Calculated properties

## YLuV2O8 [No. 82]
r²SCAN+D3(BJ)-ATM results
static dielectric constant ε_0: 16

## Be2CdSe2Te [No. 36]
DFT-r2SCAN results
static dielectric constant ε_0: 10

## Cs2HgPbS4 [No. 5]
DFT-r2SCAN results
static dielectric constant ε_0: 11

## CaCdAsH [No. 186], +1% uniaxial strain parallel to [11-20]
GAM results
remark: doubtful
static dielectric constant ε_0: 24

## CsKGa2S4 [No. 97]
DFT-r2SCAN results
static dielectric constant ε_0: 10

## beryllium nitride [No. 194]
DFT-PBEsol results
static dielectric constant ε_0: 19

## NaAuBaTeSe [No. 3]
DFT-PBEsol results
static dielectric constant ε_0: 12

## AgCuAl2Te4 [I-42m]
DFT-PBEsol results
remark: doubtful
static dielectric constant ε_0: 12

## ordered Si0.5Ge0.5O2 [No. 1], +1% isotropic strain within the (100) plane
DFT-r2SCAN results
static dielectric constant ε_0: 5

## MgCdZnSe3 [No. 1]
DFT-r2SCAN results
static dielectric constant ε_0: 9

## ordered Hf0.75Zr0.25O2 [No. 1]
DFT-r2SCAN results
static dielectric constant ε_0: 23

## Sn2TaNbO7 [No. 8], +3% uniaxial strain parallel to [001]
DFT-r2SCAN results
static dielectric constant ε_0: 27

## wurtz-kesterite Ag2ZnSiS4, +1.5% isotropic strain within the (010) plane
DFT-PBEsol results
static dielectric constant ε_0: 9

## RbTaSCl4 [No. 5], -1% isotropic strain within the (010) plane
DFT-r2SCAN results
static dielectric constant ε_0: 6

## BaMgSbF [No. 129]
DFT-PBEsol results
remark: doubtful
static dielectric constant ε_0: 16

## GaAl5PAs5 [No. 156]
DFT-r2SCAN results
static dielectric constant ε_0: 11